DFT results

Within PBEsol ΔSCF on r²SCAN geometries, a W atom (bonded to 1 O at 1.99 Å and 10 W at 2.64 to 3.28 Å; 2.3 Å from the defect's centre; in the electrode's outer plane) at an O vacancy (1.8 Å into the monoclinic HfO2(010) from the electrode's outer plane) in a stack of monoclinic HfO2(010) between W(110) electrodes with 5.6 more O per nm² (remark: atoms' shifts narrowly missed their lab check; one small model of the interface) is found to have a change in the same atom's W 4f binding energy on introducing the defect of -0.28 eV, a contribution of initial-state effects to the tungsten 4f XPS shift compared with the same atom without the defect of -0.22 eV and a final-state (screening) contribution to the W 4f binding energy shift relative to the same atom in the defect-free structure of -0.06 eV.